First-principles data

With r2SCAN-L, we obtain for MnIn2SnO6 (space group R3, rhombohedral) (-1.5% biaxial strain in the (10-10) plane) a magnetic moment per atom of 0.50 Bohr magnetons per atom. Calculations on NaHoO2 (space group C2/m, monoclinic) (P2/m order with 50% unlike pairs) with HSEsol yield a magnetic moment per atom of 1.00 Bohr magnetons per atom. Calculations on HfTiZr4Ga4 (space group P4/m, tetragonal) with rVV10 yield a magnetic moment per atom of 0.16 Bohr magnetons per atom. With r2SCAN+rVV10, we obtain for C4H8CuN2O4 (space group P2_1/c, monoclinic) (at 4 GPa) a magnetic moment per atom of 0.05 Bohr magnetons per atom. With GGA-PBEsol, we obtain for Ba2MnVO6 (space group Fm-3m) (at 10 GPa) a magnetic moment per atom of 0.21 Bohr magnetons per atom. With GGA-PBEsol, we obtain for BaMoAsO6 (space group P-31m, trigonal) a magnetic moment per atom of 0.11 Bohr magnetons per atom. With GGA-PBEsol, we obtain for MnPd2Al4 (space group R-3m) a magnetic moment per atom of 0.27 Bohr magnetons per atom. With GGA-PBEsol, we obtain for Fe5Al3 (space group Immm, orthorhombic) a magnetic moment per atom of 0.08 Bohr magnetons per atom. Calculations on BaCu3O4 (space group Cmmm, orthorhombic) (-0.75% uniaxial strain along [100]) with r²SCAN (remark: doubtful: the run may have ended in a false, metastable or unconverged electronic or spin state) yield a magnetic moment per atom of 0.00 Bohr magnetons per atom. Calculations on Gd3Pt2AuIn3 (space group P-62m) with GGA-PBEsol yield a magnetic moment per atom of 2.36 Bohr magnetons per atom. Calculations on CrSeBr (space group C2/m, monoclinic) (on the lattice of CrTeBr) with r²SCAN yield a magnetic moment per atom of 1.00 Bohr magnetons per atom. Calculations on Sr2FeTaO6 (space group P4/mmm, tetragonal) (+3% biaxial strain in the (001) plane, other dimensions held) with N12-SX yield a magnetic moment per atom of 0.50 Bohr magnetons per atom. With HSEsol, we obtain for Hf4CrC2N3 (space group I4mm, tetragonal) (on the lattice of Ti4CrC2N3) a magnetic moment per atom of 0.25 Bohr magnetons per atom. With HSE06, we obtain for ZrCrSi4C6 (space group Pmm2, orthorhombic) a magnetic moment per atom of 0.16 Bohr magnetons per atom. Calculations on AlMnSb2O8 (space group Cmmm, orthorhombic) with GGA-PBEsol yield a magnetic moment per atom of 0.33 Bohr magnetons per atom. With GGA-PBEsol, we obtain for MnAgGa2Te4 (space group I-42m) a magnetic moment per atom of 0.52 Bohr magnetons per atom. With HSE06, we obtain for LaMn12 (space group I4/mmm, tetragonal) a magnetic moment per atom of 3.63 Bohr magnetons per atom. With HISS, we obtain for Co2Ag2Ir3 (space group Cm, monoclinic) (+0.8% biaxial strain in the (001) plane) a magnetic moment per atom of 0.88 Bohr magnetons per atom. With GGA-PBEsol, we obtain for Ti2AuAl (space group I4/mmm, tetragonal) (on the lattice of Hf2AuAl) a magnetic moment per atom of 0.34 Bohr magnetons per atom. Calculations on KCr2F7 (space group Cmmm, orthorhombic) (on the lattice of KTi2F7) with GGA-PBEsol yield a magnetic moment per atom of 0.60 Bohr magnetons per atom. Calculations on ScFeGe (space group I4/mmm) (spins ferromagnetic) with WC yield a magnetic moment per atom of 0.08 Bohr magnetons per atom. Calculations on OsTlBr6 (space group R-3m) (+0.75% uniaxial strain along [11-20]) with r²SCAN yield a magnetic moment per atom of 0.00 Bohr magnetons per atom. With OFR2, we obtain for CrZr2NbN4 (space group I-4m2, tetragonal) (spins alternating (101) planes) a magnetic moment per atom of 0.00 Bohr magnetons per atom. Calculations on β-oxygen (O) (at 0.5 GPa) with optB88-vdW yield a magnetic moment per atom of 1.00 Bohr magnetons per atom.